Computed values

Calculations on a C atom (in C2H7OSi; bonded to 3 H and Si; one of 2 alike) of the adsorbed product of the step O-SiMe2(NMe2)* + H2O → O-SiMe2(OH)* + HNMe2 (earlier: SiMe2(NMe2)2 binds at O-H and loses NMe2 as HNMe2) on amorphous SiO2 with 4.1 OH per nm² (coverage 0.69 per nm²) with r²SCAN ΔSCF on r²SCAN+rVV10 geometries (remark: its lab check passed, but had no case like this; one small patch, and a learned potential made the glass; the surface is metastable, as it has a lower form; the product may have lower forms) yield a binding energy E_b of the carbon 1s level with respect to the vacuum level of the surface without adsorbates (calibrated to one measured line) of 289.94 eV. Calculations on hydrogen abstraction from CH3OH* by acac*, yielding CH3O* and Hacac*, on Rh(211) (Hacac: acetylacetone (enol), acac: acetylacetonate) with harmonic transition-state theory on RPBE//rev-vdW-DF2 yield a base-10 logarithm of the per-site forward rate constant in s⁻¹ at 200 °C and unit coverages of 4.4, a base-10 logarithm of the per-site forward rate constant in s⁻¹ at 300 °C and unit coverages of 5.6, a base-10 logarithm of the per-site forward rate constant in s⁻¹ at 400 °C and unit coverages of 6.5 and a log10 of the backward rate constant in site⁻¹ s⁻¹ at 300 °C and unit coverages of 5.1.